We ran PW91 on LiAgP2S6 in C2 (remark: doubtful) and found that its directionally averaged hole effective mass (harmonic mean) is 1.008 mₑ. We ran HSEsol on La4N3F3 in P2/m (-4.5% biaxial strain in (001), no Poisson relaxation) and found that its theoretical band gap is 1.71 eV. When Ce2Al2GeSi in Imm2 (-2% [001] uniaxial strain) is calculated with DFT-PBE, the theoretical band gap is 0.00 eV. We ran DFT-PBE on cubic SrTiO3 in Pm-3m (remark: doubtful) and found that its directionally averaged hole effective mass (harmonic mean) is 1.157 mₑ. We ran rSCAN on NaLi7O4 in P-43m (remark: doubtful) and found that its directionally averaged hole effective mass (harmonic mean) is 1.583 mₑ. We ran DFT-PBE on TiPt2NiSi4 in Pm (+2.4% biaxial strain in the (010) plane) and found that its distance from nickel to the furthest atom in its first coordination sphere is 2.975 angstrom and its strain perpendicular to the (010) plane is -3.634 %. When InFe3O6 in R3 is calculated with PBE+U (remark: doubtful), the conduction-band effective mass is 3.43 mₑ. When Pt4GeSi in P-6m2 is calculated with DFT-r2SCAN, the a-axis length is 4.113 angstrom, the c is 6.275 angstrom, the mass density is 15.91 g cm⁻³ and the average nearest-neighbor distance is 2.525 angstrom. We ran BLYP on GeSnO4 in Cmmm and found that its cell volume per atom is 11.8 Å3/atom. We ran revPBE+D3(BJ) on AuCd4 in Ccce (remark: doubtful) and found that its density of states within about 0.2 eV of the Fermi energy is 0.303 states/eV per atom. We ran GW (G₀W₀@PBE) on AgNO2 in Imm2 and found that its theoretical smallest direct gap is 3.635 eV. When In8P5As3 in Pm is calculated with DFT-HSE06, the theoretical band gap is 0.83 eV.